* amorphous Ga-Zn-O with Ga:Zn = 5:1, Ga atom (bonded to 4 O; 3.76 Å from the defect) at an O vacancy holding one H (charge -1; as H on metal; the missing O was bonded to 3 Ga; nearest metals Ga at 1.8 Å, Ga at 1.8 Å, Ga at 1.9 Å, Zn at 3.6 Å and Ga at 3.6 Å): HSE06 on r2SCAN geometries (remark: such values missed their lab check; a learned potential made the glass; metals trap two of the electrons) ⁷¹Ga NMR quadrupolar coupling parameter C_Q 20.1 MHz
* amorphous Ga-Zn-O with Ga:Zn = 2:1, Ga atom (neighbours O at 1.83, 1.83 and 1.94 Å; H at 1.60 Å; nearest metal Zn at 2.80 Å; 1.6 Å from the defect) at an O vacancy holding one H (charge +1; as H on metal; the missing O was bonded to 2 Ga and 2 Zn; nearest metals Ga at 2.2 Å, Zn at 2.4 Å, Ga at 2.4 Å, Zn at 2.6 Å and Ga at 3.5 Å): HSE06 on r2SCAN geometries (remark: such values missed their lab check; a learned potential made the glass) ⁷¹Ga NMR quadrupolar coupling parameter C_Q 26.2 MHz, EFG tensor asymmetry 0.46